Computed values

Task: estimate the r²SCAN+U result for a neutral missing Ni atom in orthorhombic Ruddlesden–Popper La4Ni3O10 in Cmce (site 8f at 0 0.14 1.0, Ni-rich).
Answer: defect formation energy 2.85 eV

Q: What does r2SCAN meta-GGA give for a neutral missing Mg atom in Mg2Ga in P-62c (site 6g at 0.28 0 0, Mg-rich)?
A: The defect formation energy is 0.77 eV.

Q: What does r²SCAN+U give for a neutral missing Ba atom in Ba5Co5O14 in C2 (site 4c at 0.17 0.48 0.42, Ba-rich)?
A: The defect formation energy is 8.50 eV.

Task: estimate the r2SCAN meta-GGA result for a neutral missing Y atom in YPS in Pnma (site 4c at 0.01 0.25 0.15, Y-rich).
Answer: defect formation energy 7.17 eV

Task: estimate the r2SCAN meta-GGA result for a neutral Ag vacancy in BaAgF6 in P-1 (Ag-rich).
Answer: defect formation energy 7.18 eV

Task: estimate the r2SCAN meta-GGA result for a neutral Ta vacancy in Ta5N6 in P63/mcm (site 4d at 1/3 2/3 0, Ta-rich).
Answer: defect formation energy -0.17 eV

Task: estimate the r2SCAN meta-GGA result for a neutral P vacancy in ZrMnP in Pnma (P-rich).
Answer: defect formation energy 4.62 eV

Task: estimate the r2SCAN meta-GGA result for a neutral missing Al atom in Fe7Al12 in P-1 (site 2i at 0.35 0.98 0.16, Al-rich).
Answer: defect formation energy 1.58 eV

Q: What does r²SCAN+rVV10 give for a neutral missing Ca atom in CaCoSi in P4/nmm (Ca-rich)?
A: The defect formation energy is 2.63 eV.

Task: estimate the r2SCAN meta-GGA result for a neutral missing O atom in Zn4InGaO7 in P6_3/mmc (site 4e at 0 0 0.11, O-rich).
Answer: defect formation energy 4.24 eV

Q: What does r2SCAN meta-GGA give for a neutral Ba vacancy in BaFe2P2 in I4/mmm (Ba-rich)?
A: The defect formation energy is 3.20 eV.

Task: estimate the r2SCAN meta-GGA result for a neutral missing Tb atom in L21 TbAu2In (Tb-rich).
Answer: defect formation energy 3.03 eV

Q: What does r2SCAN meta-GGA give for a neutral missing Si atom in Nb3Si in I-4 (Si-rich)?
A: The defect formation energy is 4.06 eV.

Task: estimate the r2SCAN meta-GGA result for a neutral missing P atom in CaCuP2O7 in P2_1/c (site 4e at 0.33 0.2 0.01, P-rich).
Answer: defect formation energy 11.27 eV

Q: What does r2SCAN meta-GGA give for a neutral missing P atom in ZnAlPS in R3m (P-rich)?
A: The defect formation energy is 4.81 eV.

Task: estimate the r²SCAN+rVV10 result for a neutral missing Bi atom in BiInS in C2/m (Bi-rich).
Answer: defect formation energy 1.47 eV